Calculated properties

compound; space group; case; functional; unit-cell edge length a [Å]; b lattice parameter [Å]; c-axis lattice parameter [Å]; calculated density [g/cm³]; mean distance to the closest neighbouring atom [Å]; shortest center-to-vertex distance in the In coordination polyhedron [Å]
In6PAs2Sb3; Cm; +1% biaxial strain in the (100) plane; r²SCAN; 5.845; 5.919; 18.47; 6.420; 2.787; 2.650